Calculated properties

regular network Zn-O bond near the interface of a-InGaZnO4 with an a-HfO2 overlayer (0.4 Å into the amorphous HfO2 from interface 1, total charge 0, reaction: Zn-O + H2 → Zn-H + H-O) was studied in r2SCAN+rVV10 (remark: one path at one site in one model; the reactants have a lower arrangement; the products have a lower arrangement; not checked against measurements), where its reaction energy (negative = exothermic) equals 0.39 eV. Within r²SCAN, a near-interfacial N-centered dangling bond (back-bond atoms: 2 Si) in a nitrided-SiO2-on-Si(110) structure (0.3 Å into the amorphous SiO2 from interface 2, total charge +1, reaction: N-H + H in a bond of the channel → bare N + H2) (remark: one path at one site in one model; not checked against measurements) is found to have a reaction energy (negative = exothermic) of 0.40 eV. Within r²SCAN, an N dangling bond (backed by two Ga and one Al) near the interface of Si3N4 on the polar faces of Al0.25Ga0.75N (1.0 Å into the Al0.25Ga0.75N from interface 2, the N face, (000-1), of Al0.25Ga0.75N against Si3N4, total charge +1, reaction: N-H + H on an anion → bare N + H2) (remark: one path at one site in one model; the bonds that change differ from those named; the end was held apart, and is no minimum; the path dips below its start; a lower spin state wasn't relaxed; not checked against measurements) is found to have a reaction energy (negative = exothermic) of 4.03 eV. Within HISS, a Ga dangling bond (backed by two As and one O) near the interface of Al2O3 on Ga-terminated GaAs(001) (0.8 Å into the GaAs from interface 1, the upper cation-terminated (001) face of GaAs against Al2O3, total charge 0, reaction: Ga-H + HF → Ga-F + H2) (remark: one path at one site in one model; the start was held apart, and is no minimum; the products have a lower arrangement; not checked against measurements) is found to have a reaction energy (negative = exothermic) of -1.19 eV. Within HSE, a Si dangling bond (backed by one Ge, one O and one Si) near the interface of HfO2/SiO2 on Si0.75Ge0.25(001) strained to Si (0.6 Å into the Si0.75Ge0.25 from interface 1, the upper (001) face of Si0.75Ge0.25 against SiO2, total charge 0, reaction: Si-H + HF → Si-F + H2) (remark: one path at one site in one model; not checked against measurements) is found to have a reaction energy (negative = exothermic) of -1.55 eV. a Si DB backed by three Si atoms near the Si(001)/Al2O3 interface (0.9 Å into the Si from interface 1, the upper (001) face of Si against Al2O3, total charge 0, reaction: Si-H + H′2 → Si-H′ + HH′) was studied in HISS (remark: one path at one site in one model; the same calculation in HSE06 missed its lab check), where its reaction energy (negative = exothermic) equals 0.00 eV. Within r²SCAN, a regular Si-N bond near the interface of Si2N2O on Si(001) (2.2 Å into the amorphous Si2N2O from interface 1, total charge 0, reaction: Si-N + HF → Si-F + H-N) (remark: one path at one site in one model; the bonds that change differ from those named; may include a change elsewhere in the stack; not checked against measurements) is found to have a reaction energy (negative = exothermic) of -1.83 eV. Within r2SCAN+rVV10, a regular arsenic-arsenic bond near the interface of Al2O3 with the arsenic-terminated (001) face of In0.5Ga0.5As (1.2 Å into the In0.5Ga0.5As from interface 2, the lower As-terminated (001) face of In0.5Ga0.5As against Al2O3, total charge 0, reaction: As-As + H2O → As-OH + H-As) (remark: one path at one site in one model; an end point may not be fully relaxed; the path dips below its start; not checked against measurements) is found to have a reaction energy (negative = exothermic) of 0.58 eV.